First-principles data

DFT-PBEsol run on half-Heusler ScNiSb (F-43m) finished: ν (Hill average) = 0.239, longitudinal wave velocity of the polycrystalline aggregate = 5.570 km s⁻¹, aggregate shear-wave velocity V_S = 3.262 km s⁻¹, θ_D^el = 408.4 K
revPBE run on orthorhombic ordered Hf0.5Zr2.5Ti2Si3 (Amm2, No. 38), +3% equibiaxial strain in (001) finished: DOS within ~0.4 eV of E_F = 0.658 states/eV per atom
DFT-PBE run on orthorhombic zinc silicon nitride, under uniaxial strain of +3% in the [010] direction finished: direction-averaged hole mass m_h (harmonic mean) = 1.112 m0, energy relative to the unstrained structure = 7.785 meV atom⁻¹, uniaxial tensile stress (negative in compression) = 7.869 GPa
PET-MAD-S 1.6 (machine-learned potential) run on orthorhombic AuPdSn8 (C222, No. 21), pressure: 4 GPa finished: volume per atom = 23.3 A^3/atom